Simulation summary

Within HSE06, Ni on Hf's site in monoclinic HfO2 (space group P21/c) (net spin 1 μB at charge +1 and 2 μB at charge 0) (remark: the same atoms are lower as another defect; the spin is unsure; the host also self-traps holes; such energies were too low in their lab check) is found to have a Franck-Condon photoionization energy for hole release from charge +1 of 1.82 eV.
Within DD-r²SCAN, interstitial K in alpha-quartz SiO2 (space group P3221) (net spin 1 μB at charge 0 and 0 μB at charge -1, in a metastable form at charge -1) (remark: one charge is never the lowest (negative U); such values missed their lab check) is found to have a vertical excitation energy from the defect level to the CBM, initial charge state -1 of 3.49 eV and an Eem^vert (h⁺ capture, initial q = -1) of 7.10 eV.
Within r2SCAN, an oxygen-site vacancy neighboring interstitial hydrogen in InGaZnO₄ (space group P2/m) (with its cations ordered, on the O site with 1 Ga + 3 In neighbours at a mean 2.15 Å, net spin 0 μB at charge +3 and 1 μB at charge +2, in a metastable form at charge +2) (remark: one charge is never the lowest (negative U); the pair isn't bound at some charges; such energies were too low in their lab check) is found to have a vertical excitation energy from the defect level to the CBM, initial charge state +2 of 1.01 eV and an Eem^vert (h⁺ capture, initial q = +2) of 0.78 eV.